Calculated properties

* melt-quenched amorphous InGaZnO4 (quench rate 270 K/ps), O atom (bonded to 2 In and 1 Zn at 1.97 to 2.08 Å), pristine structure from quench run 1: HSE06 on r2SCAN geometries (remark: such values missed their lab check; a learned potential made the glass) C_Q (e²qQ/h) of ¹⁷O 6.00 MHz